Computed values

Ca₂RhAgN in No. 123, Vac_Rh⁰, 30-atom host supercell, chemical potentials taken from the elemental phases by PET-OMAD-S (machine-learned potential) -> formation energy 2.35 eV
NbPd₁₂Sn₃ in No. 123, As_Sn (site 2 of 2), 1-in-6 replacement by r2SCAN meta-GGA -> density of states within about 0.4 eV of the Fermi energy 0.387 states/eV per atom
Y₂Pt₄Ga₃Si in No. 21 by rMS-RPBEl -> density of states within about 0.4 eV of the Fermi energy 0.417 states/eV per atom
Y4C2Te in R-3m by PET-MAD-S 1.6 (machine-learned potential) -> lowest zone-center optical phonon frequency (negative if imaginary) 56.27 1/cm
InMnGaF₆ in No. 149 by r2SCAN meta-GGA -> average electron effective mass 0.51 m_e
WPtNi₂ in No. 119 by r2SCAN meta-GGA -> lattice parameter a 3.653 Å, c lattice constant 7.703 Å, ρ_calc 16.03 g/cm3, ⟨dNN⟩ 2.583 Å, minimum interatomic distance 2.583 Å
Ti₂RuRh in No. 225, Vac_Ru⁰, 32-atom host supercell, chemical potentials taken from the elemental phases by r2SCAN meta-GGA -> formation energy 1.90 eV
Ga₃BN₃P in No. 156, (112̄0) surface plane, 4.8 Å slab by WC -> conduction band minimum below the vacuum level 4.19 eV